According to DFT-PBEsol, S2 Sn1 Sr1(010) surface [P2_1/m, No. 11] (6.2 Å thick film) has a mean distance to the closest neighbouring atom of 2.614 angstrom, a separation of the film's two opposite outermost atomic planes of 4.637 angstrom and a minimum distance between any two atoms of 2.417 angstrom.
According to DFT-HSE06, Au1 P1 Sr1(001) surface [P2_13, No. 198] (9.8 Å thick film) has a surface energy per unit area of 0.76 J/m^2.
According to DFT-PBEsol, a film, in (101) orientation, of Ca1 Cu4 Zn2 (thickness t ≈ 8 Å (ordered-cell indices), Ag substitution at the outermost Cu sites) has a mean distance to the closest neighbouring atom of 2.519 angstrom, a vertical height h between the lowest and highest atoms of 6.750 angstrom and a nearest-neighbor distance between a substituted site and the rest of the film of 2.546 angstrom.
At the DFT-PBEsol level, a neutral vacancy on the Cd sublattice (VCd) (site 2 of 5) in Cd5 Mg1 Se1 Te5 [Pm, No. 6] (periodic cell with 24 atoms) shows an avg. 1NN radial relaxation around the defect (+ outward, − inward) of -0.254 angstrom and a largest displacement of a host atom of 0.332 angstrom.
According to DFT (LDA), a substitutional Si impurity at the Al site (SiAl) (next to 6 Al and 4 Ni) in Al7 Ca1 Ni5 [C2, No. 5] (1 of 14 replaced) has a DOS within ~0.4 eV of EF of 0.464 states/eV per atom.
At the DFT (LDA) level, a substitutional P impurity at the O site (PO) (2-fold site) in F5 K1 N2 O2 S1 [P2_1/m, No. 11] (1 of 8 replaced) shows a net μ_spin per cell of 1 μB and a largest local spin magnetic moment μ_spin of 0.967 μB.
At the DFT-PBEsol level, Al3 Ga2 Pt1 Sc3(10-10) surface [P-62m, No. 189] (5.8 Å thick film) shows a DOS within ~0.2 eV of EF of 1.172 states/eV per atom.
According to DFT-PBEsol, a neutral vacancy on the Al sublattice (VAl) in Al3 Hf2 Zr2 [Cmmm, No. 65] (relative to the pure elements, supercell of 28 atoms) has an E_form of 2.89 eV.
At the optB88-vdW level, C1 Si3 Sn2(010) surface [Cm, No. 8] (5.8 Å thick film) shows a DOS within ~0.2 eV of EF of 0.386 states/eV per atom.
At the DFT-HSE06 level, Au1 Cu1 Sn1(110) surface [F-43m, No. 216] (4.3 Å thick film) (remark: doubtful: it includes the strain energy of another functional's geometry) shows a surface energy per unit area of 0.79 J/m^2.
According to rev-vdW-DF2, a substitutional Nb impurity at the Si site (NbSi) in β-MoSi2 [P6_222, No. 180] (1 of 18 replaced) (remark: doubtful: it includes the strain energy of another functional's geometry) has a substitutional energy of 1.90 eV.
According to DFT-r2SCAN, Te4 Ti3(110) surface [C2/m, No. 12] (7.1 Å thick film) has an ionization potential of 4.62 eV.
According to GAM, CaPo [Fm-3m] has a compression modulus of 28 GPa.
At the TM level, Ba1 Cu2 Mg1(11-20) surface [R-3m, No. 166] (9.0 Å thick film) shows an electron work function of 2.93 eV.
According to DFT-r2SCAN, Ge2 Ni1 Y1 Zn1(100) surface [I-4m2, No. 119] (4.0 Å thick film) has a surface energy per unit area of 1.30 J/m^2.
According to DFT-HSE06, a neutral vacancy on the In sublattice (VIn) (next to 6 In and 6 Sn) in In7 Sn2 [P-31m, No. 162] (periodic cell with 27 atoms) has a DOS within ~0.4 eV of EF of 0.434 states/eV per atom.